Computed values

CeTiGe in P4/nmm was studied in r²SCAN, where its total magnetic moment per atom equals 0.8 μ_B/atom.
Within r²SCAN, HoU2Ni9 in R-3m is found to have a crystal density of 11.81 g/cm^3, a decomposition energy ΔE_d (compound minus competing phases) of -2 meV atom⁻¹ and a N(E_F) of 0.78 per eV per atom.
Zr6NiGa2 in P-62m was studied in r²SCAN, where its average volume per atom equals 20 Å³/atom.
Within r²SCAN, ZrCuP2 in P4/nmm is found to have an average volume per atom of 15 Å³/atom.